First-principles data

Al3CuY2(11-20) slab (space group No. 156), film thickness 4.4 Å by r2SCAN meta-GGA => calculated energy band gap 0.00 eV
Tl3Fr2I5(010) slab (space group No. 12), film thickness 10.1 Å by HSEsol => calculated energy band gap 3.68 eV
CoFeTa4(100) slab (space group No. 97), film thickness 9.0 Å by HISS => calculated energy band gap 0.00 eV
Cu2Ba2O3 (space group No. 12) by SG4 => calculated energy band gap 1.75 eV
BaMnAl3 (space group Pm-3m) by HSE06 hybrid DFT => calculated energy band gap 0.00 eV
ordered MoGe0.5Si1.5(110) slab (space group No. 99), film thickness 9.1 Å by rev-vdW-DF2 => calculated energy band gap 0.00 eV
RbMgSbBr6 (space group P312) by HSE06 hybrid DFT => calculated energy band gap 3.79 eV
Al2In2BP5 (space group No. 8) by HSE06 hybrid DFT => calculated energy band gap 1.46 eV
La8As5S3 (space group R-3m) by DFT (PBEsol) => calculated energy band gap 0.00 eV
Ca2Ir2InSn3 (space group Cm), (010) surface, 6.5 Å film by DFT (PBEsol) => calculated energy band gap 0.00 eV
CuAgCs2O4(010) slab (space group No. 38), film thickness 10.4 Å by HSE06 hybrid DFT => calculated energy band gap 2.70 eV
HgMg3Se3Te (space group No. 6) by DFT-LDA => calculated energy band gap 0.76 eV
SrRh2Zn (space group R-3m) by r²SCAN+D3(BJ)-ATM => calculated energy band gap 0.00 eV
TiZnGa, (11-20) film, about 8 Å thick, with In for the outermost Ga by HSE06 hybrid DFT => calculated energy band gap 0.00 eV
AuTlI6(110) slab (space group No. 12), film thickness 12.9 Å by r2SCAN meta-GGA => calculated energy band gap 1.28 eV
ScKSeTe(11-20) slab (space group No. 160), film thickness 8.2 Å by HSE03 => calculated energy band gap 2.19 eV
Rb2P2MnS6 (space group P21/c), (010) surface, 12.2 Å film by GAM => calculated energy band gap 2.02 eV
NbTa2(100) slab (space group No. 139), film thickness 9.8 Å by HSE06 hybrid DFT => calculated energy band gap 0.00 eV
LaO2 (space group P-1), (100) surface, 8.8 Å film by r2SCAN meta-GGA => calculated energy band gap 0.00 eV
Y2SiSe (space group I41/amd), (001) surface, 8.6 Å film by HISS => calculated energy band gap 0.00 eV
InAgMg2Se4 (space group No. 121) by TPSSh => calculated energy band gap 1.97 eV
Mg2Pb10Te5Se6S (space group No. 107) by HSE06 hybrid DFT => calculated energy band gap 0.55 eV
Ti4CoBi2 (space group I4/mcm) by HSEsol => calculated energy band gap 0.00 eV
Ga5N3As2 (space group No. 5) by HSE06 hybrid DFT => calculated energy band gap 1.50 eV